{"compound": "Mg₂Cd₃S₃Se₂", "space_group": "Imm2", "system": "(100)-oriented surface, 8.3 Å film", "method": "r²SCAN+SOC", "remark": "doubtful: it includes the strain energy of another functional's geometry", "surface energy [J/m²]": 0.49}
{"compound": "W₂Cr₂CN₃", "space_group": "P-6m2", "system": "boron substitutional on carbon, 1 in 4", "method": "hybrid DFT (HSE06)", "density of states within about 0.4 eV of the Fermi level [states/eV per atom]": 0.392}